First-principles data

compound & symmetry & system & theory & remark & result \\
\hline
monoclinic zirconia & - & zirconium-site yttrium complexed with oxygen-site chlorine (Y_{Zr}–Cl_{O}), most stable geometry for each charge state & DFT-r2SCAN & not checked against measurements & (0/−) level relative to the valence band maximum 4.14 eV; pressure coefficient of the (0/-1) transition level relative to the valence band maximum 19 meV/GPa; pressure coefficient of the depth of the (0/-1) charge transition level below the conduction band edge -19 meV/GPa \\
Ti dissolved interstitially in amorphous silicon nitride SiN:H with 20% H & - & lowest-energy site per supercell, averaged over supercells & HSE06 on r²SCAN geometries & not checked against measurements; the glass is a bond-switching model; this method may prefer other sites & (+/0) level relative to the valence band maximum 2.87 eV \\
Zn4SeS3 & P-43m & N on S's site, an ordered alloy & r²SCAN with HSE06 band edges & not converged with the cell's size; may be too deep; the host's gap may be too narrow; this method missed its lab check & (0/−) level relative to the valence band maximum 0.29 eV; (0/−) level's depth below the conduction band minimum 2.74 eV \\
4H-silicon carbide & P63mc, #186 & fluorine at an interstitial site complexed with a silicon antisite on the carbon site (F_{i}–Si_{C}), most stable geometry for each charge state & DD-r²SCAN & not checked against measurements & (3+/+) level relative to the valence band maximum 0.79 eV; pressure coefficient of the (+3/+1) transition level relative to the valence band maximum 16 meV/GPa; pressure coefficient of the depth of the (+3/+1) charge transition level below the conduction band edge -13 meV/GPa \\
sapphire (alumina) & - & aluminum-site platinum (Pt_{Al}), overall spin moment 2 μB when the defect charge is -1, 1 μB when it is -2 & DFT-HSE06 & one charge is never the lowest (negative U) & (−/2−) level relative to the valence band maximum 6.09 eV; (−/2−) level's depth below the conduction band minimum 2.03 eV \\
β-silicon nitride & P63/m, #176 & oxygen at an interstitial site complexed with oxygen at an interstitial site (O_{i}–O_{i}), spin magnetic moments of 0 and 1 μB in charge states -2 and -3, respectively, metastable in charge state -2 & HISS & one charge is never the lowest (negative U); the pair isn't bound at some charges; this method missed its lab check & (2−/3−) level relative to the valence band maximum 3.97 eV; (2−/3−) level's depth below the conduction band minimum 2.66 eV \\
ZB gallium arsenide & - & arsenic vacancy defect complexed with gallium-site tin (v_{As}–Sn_{Ga}), most stable geometry for each charge state & DFT-HSE06 & - & (2+/0) level relative to the valence band maximum 0.66 eV; pressure coefficient of the (+2/0) transition level relative to the valence band maximum -58 meV/GPa; pressure coefficient of the depth of the (+2/0) charge transition level below the conduction band edge 175 meV/GPa \\
HfZrO4 & Pc & C on O's site next to W on Hf's site, an ordered alloy, in its lowest form at each charge & DFT-HSE06 & its two charges lie on unlike sites or axes; not checked against measurements & (0/−) level relative to the valence band maximum 4.18 eV; pressure coefficient of the (0/-1) transition level relative to the valence band maximum 27 meV/GPa; pressure coefficient of the depth of the (0/-1) charge transition level below the conduction band edge -16 meV/GPa \\